Computed values

K3NbO2S2 (Fmm2), (110) surface, 10.3 Å film / DFT-HSE06 / electron affinity χ 2.34 eV
triclinic ordered ZnAs<sub>1.75</sub>P<sub>0.25</sub> (P1, triclinic) / DFT-PBEsol / hole effective mass m<sub>h</sub>* harmonically averaged over directions 0.409 m0 / median optical transition energy 3.508 eV / ΔE<sub>mix</sub> vs. Pna21 ZnP<sub>2</sub> and Pna21 ZnAs<sub>2</sub> 7.990 meV atom⁻¹
Rb2OsF2Br4 (C2/m), O substituting for F, 1 in 8 / DFT-r2SCAN (remark: doubtful) / calculated maximum bandgap in the neighbourhood of the Fermi energy 0.478 eV
monoclinic ordered Cd<sub>0.2</sub>Zn<sub>0.8</sub>Te (Cm, monoclinic), neutral tellurium vacancy (site 2 of 5), 30-site supercell, all Δμ = 0 relative to the elemental phases / DFT-r2SCAN / formation enthalpy 2.61 eV
monoclinic ordered MoTa<sub>0.5</sub>Nb<sub>0.5</sub>As<sub>3</sub> (Cm, monoclinic) / DFT-r2SCAN / DOS within ~0.4 eV of E<sub>F</sub> 0.439 states/eV per atom / ΔE<sub>mix</sub> vs. C2/m MoNbAs<sub>3</sub> and C2/m MoTaAs<sub>3</sub> -0.014 meV atom⁻¹
Ca6Ag5PdAl9 (Cm), close pair / DFT-PBEsol (remark: doubtful) / E(pair) − E(isolated defects) -0.041 eV
tetragonal MgLa<sub>2</sub>Pt<sub>3</sub>Sn<sub>4</sub> (P-4m2, tetragonal), neutral lanthanum vacancy, 30-atom supercell / DFT-r2SCAN / DOS within ~0.4 eV of E<sub>F</sub> 0.449 states/eV per atom
NbMoCo4 (P-3m1), (10-10) surface, 8.1 Å film / DFT-HSE06 (remark: doubtful) / net spin moment 1.15 μB per atom
rhombohedral Ti<sub>2</sub>SbS (R3m, rhombohedral), neutral native antimony interstitial, 52-site supercell, all Δμ = 0 relative to the elemental phases / DFT-PBEsol / formation enthalpy 5.42 eV
Ba2Ir2AlIn7 (P2/m) / DFT-PBEsol / formation enthalpy -0.44 eV atom⁻¹
(101)-oriented tetragonal Cs<sub>2</sub>VCl<sub>4</sub>Br<sub>2</sub> surface (I4/mmm, tetragonal), 11.9 Å slab / HSE12s / largest atomic spin magnetic moment 1.039 Bohr magnetons
monoclinic Zr<sub>2</sub>PtGe<sub>2</sub> (C2/m, monoclinic) / DFT (LDA) (remark: doubtful: it includes the strain energy of another functional's geometry) / formation enthalpy -0.94 eV atom⁻¹